Computed values

Task: estimate the DFT-PBEsol result for cubic MoIr₇ (Fm3̄m).
Answer: frequency of the lowest Γ-point optical mode (negative values denote imaginary frequencies) 97.62 cm⁻¹, e-ph coupling constant 0.358 and electronic mean free path at T = 300 K 9.016 nm

Task: estimate the WC result for rhombohedral Na₃AuSe₂ (R3̄c).
Answer: frequency of the lowest Γ-point optical mode (negative values denote imaginary frequencies) 50.65 cm⁻¹

Q: What does DFT-PBEsol give for hexagonal ZrAg₅ (P6̄2m)?
A: The frequency of the lowest Γ-point optical mode (negative values denote imaginary frequencies) is 69.29 cm⁻¹, the phonon resistivity ρph perpendicular to c at T = 300 K is 18.18 μΩ cm, the c-axis ρe-ph at 300 K is 27.82 μΩ cm, the e-ph coupling constant is 0.340 and the electronic mean free path at T = 300 K is 6.394 nm.

Q: What does DFT-r2SCAN give for trigonal Ga₃Al₃P₂Sb₄ (P3m1) (+0.75% uniaxial deformation along [112̄0])?
A: The frequency of the lowest Γ-point optical mode (negative values denote imaginary frequencies) is 32.88 cm⁻¹.

Q: What does GAM give for hexagonal BaAgBi (P6₃/mmc)?
A: The frequency of the lowest Γ-point optical mode (negative values denote imaginary frequencies) is 26.05 cm⁻¹.

Experimentally, unstrained B (beta-rhombohedral, R-3m) has an electronic permittivity of 8.4 (polycrystal, short-wavelength side of the 21 um absorption band). Experimentally, unstrained B (phase not stated) has a refractive index of 3.08.
Task: estimate the DFT-PBEsol result for α-boron (R3̄m) (under biaxial strain of +2.4% in the (0001) plane, other dimensions fixed).
Answer: frequency of the lowest Γ-point optical mode (negative values denote imaginary frequencies) 479.6 cm⁻¹, relative permittivity εr (electronic contribution, averaged over directions) 9.442, polarization-averaged long-wavelength refractive index 3.073 and birefringence (ne − no) -0.444

Task: estimate the DFT-PBEsol result for orthorhombic TaVSi (Imma).
Answer: frequency of the lowest Γ-point optical mode (negative values denote imaginary frequencies) 139.4 cm⁻¹, e-ph coupling constant 0.386 and electronic mean free path at T = 300 K 3.934 nm

Task: estimate the DFT-r2SCAN result for tetragonal Cs₂SeI₄ (I4/mmm) (biaxially strained by +2.4% in the (001) plane).
Answer: frequency of the lowest Γ-point optical mode (negative values denote imaginary frequencies) 17.13 cm⁻¹, relative permittivity εr (electronic contribution, averaged over directions) 3.420 and polarization-averaged long-wavelength refractive index 1.849

Task: estimate the PET-OMat-S (machine-learned potential) result for rhombohedral Pb₅S₂Se₂Te (R3m).
Answer: frequency of the lowest Γ-point optical mode (negative values denote imaginary frequencies) 13.64 cm⁻¹

Task: estimate the DFT-HSE06 result for orthorhombic VCrB₂ (Amm2).
Answer: frequency of the lowest Γ-point optical mode (negative values denote imaginary frequencies) 276.8 cm⁻¹

Task: estimate the r²SCAN+rVV10 result for trigonal GeSc₄STe₆ (P3̄m1).
Answer: frequency of the lowest Γ-point optical mode (negative values denote imaginary frequencies) 17.70 cm⁻¹

Q: What does PET-MAD-S 1.6 (machine-learned potential) give for monoclinic Na₂ThSnS₄ (P2/m)?
A: The frequency of the lowest Γ-point optical mode (negative values denote imaginary frequencies) is 46.01 cm⁻¹.